DFT results

AlBAs₂ in Pmma, No. 51 by rev-vdW-DF2 (remark: doubtful) => density of states within about 0.2 eV of the Fermi energy 0.049 states/eV per atom
tellurium in Pm-3m, No. 221 by PBE+D3(BJ) => density of states within about 0.2 eV of the Fermi energy 0.541 states/eV per atom, average band velocity magnitude at EF 16.19 10⁵ m/s
V₂SeS in C2/m, No. 12, -0.75% [010] uniaxial strain by PBEsol => density of states within about 0.2 eV of the Fermi energy 0.993 states/eV per atom, strain-induced change in total energy 0.487 meV per atom, σ_uniaxial (tensile > 0) -1.278 GPa
Ta₆PbSn in Pm-3, No. 200 by SCAN => density of states within about 0.2 eV of the Fermi energy 1.080 states/eV per atom
NiB in P63/mmc, +2% biaxial strain in the (0001) plane by WC => density of states within about 0.2 eV of the Fermi energy 0.553 states/eV per atom, average band velocity magnitude at EF 3.756 10⁵ m/s
In₃Sn in Cmmm, No. 65, -1.5% equibiaxial strain in (010) by PBE => density of states within about 0.2 eV of the Fermi energy 0.452 states/eV per atom, average band velocity magnitude at EF 9.740 10⁵ m/s, average in-plane normal stress (+ tensile, − compressive) -0.991 GPa
Hf₂V₂WMo in C2/m, No. 12 by LDA => density of states within about 0.2 eV of the Fermi energy 1.138 states/eV per atom
MnFeP₂S₆ in C2, No. 5, +2.25% [010] uniaxial strain by optB88-vdW => density of states within about 0.2 eV of the Fermi energy 0.672 states/eV per atom, spin polarization near EF -12.40 %, largest atomic spin magnetic moment 4.121 μ_B